Computed values

Measurements on GaP (zincblende, F-43m) find an electron affinity of 3.8 eV (298 K). According to HSE12, the (001) surface of GaP [P42/mnm] (3.8 Å film) has a CBM depth below vacuum of 3.28 eV.